DFT results

## HfNb2WC4 (space group R3m)
HSE06 hybrid DFT results
formation energy: -0.58 eV/atom

## Ba2SrZr2SnO9 (space group P-3m1)
HSE06 hybrid DFT results
formation energy: -3.09 eV/atom

## InAl4N2As3 (space group R3m, rhombohedral)
PET-OMat-S (machine-learned potential) results
formation energy: -0.28 eV/atom

## Cu5GaAl4 (space group P4/mmm, tetragonal)
LAK results
remark: doubtful: it includes the strain energy of another functional's geometry
formation energy: -0.10 eV/atom

## HfV2N (space group Cmmm, orthorhombic)
GGA-PBEsol results
formation energy: -0.88 eV/atom

## MnZnF4 (space group P-1)
GGA-PBEsol results
remark: not the ground state
formation energy: -2.26 eV/atom

## Co2Ag2Cu (space group I4mm, tetragonal)
r2SCAN meta-GGA results
remark: doubtful: it relaxed to a cell whose proportions differ from the given one's by over 8%
formation energy: 0.15 eV/atom

## Ca2SnGeO6 (space group I4/m, tetragonal)
MACE-MPA-0 (machine-learned potential) results
formation energy: -2.35 eV/atom